Computed values

Compound, Space group, Case, Method, Volume [Å³ per atom]
PbSTe, P63mc, -, r²SCAN+rVV10, 27
Ti5W, Cmmm, -, PET-OMat-S (machine-learned potential), 17
Hf2Ti2C, P-3m1, -, GGA-PBEsol, 17
Mn3Co, Pm-3m, -, PET-OMat-S (machine-learned potential), 11
Be2CdZn2S5, R3m, -, HSE06, 19
CuAu3Ag8, C2/m, -, GGA-PBEsol, 16
CaMnRhP2, I-4m2, +0.5% uniaxial strain along [100], MACE-MPA-0 (machine-learned potential), 16
TiV2CN2, I4mm, -, PET-OMAD-S (machine-learned potential), 9